## Ga2AlBN4 [Cm]
HSE06 results
computed smallest direct gap: 3.108 eV

## Ag7AuBiIn [Pm, No. 6]
vdW-DF-C09 results
heat of formation: 0.06 eV per atom

## In2Al3BN6 [P3m1]
vdW-DF2 results
computed electronic band gap: 0.40 eV

## indium monotelluride (InTe) [I4/mcm, No. 140], +3% equibiaxial strain in (001), other strain components zero
PBEsol results
lowest Γ-point phonon frequency excluding acoustic modes (imaginary reported as negative): -50.38 cm^-1

## CoNiO6Ti2 [R3, No. 146], ε = +3.6% along [0001], all other strain components zero
rigid-ion Morse (force field) results
remark: not the ground state
strain energy: 10.70 meV atom⁻¹
longitudinal stress in uniaxial tension (+) or compression (−): 8.729 GPa

## Co3Pd [R-3m, No. 166], -2.25% equibiaxial strain in (0001), other strain components zero
PBE results
⟨dNN⟩: 2.468 Å
shortest Pd–neighbor distance in the first coordination shell: 2.537 Å
longest Pd–neighbour distance in the first coordination sphere: 2.654 Å

## N8SiZr5 [R-3m, No. 166]
PET-MAD-S 1.6 (machine-learned potential) results
remark: without LO-TO splitting
highest-frequency Γ mode without LO–TO splitting: 832 cm^-1

## GaAlBAs3 [P3m1], -0.8% biaxial strain in the (0001) plane
LDA results
strain energy: 1.407 meV atom⁻¹
mean in-plane stress σ∥ (positive = tensile): -1.467 GPa

## C4Hf3Zr [R-3m, No. 166]
PET-OMat-S (machine-learned potential) results
cell volume per atom: 12.7 A^3/atom

## barium triselenide (BaSe3) [P-421m, No. 113], under biaxial strain of +1.5% in the (001) plane
r2SCAN results
strain energy: 2.875 meV atom⁻¹
mean in-plane stress σ∥ (positive = tensile): 1.089 GPa

## C2Ge3Si [P3m1, No. 156], at 4 GPa
revTPSS results
DOS near EF (about ±0.2 eV): 0.215 states/eV per atom

## K2O6BrCl [R3m]
PBEsol results
directional harmonic mean hole mass ⟨1/mh*⟩⁻¹: 1.976 mₑ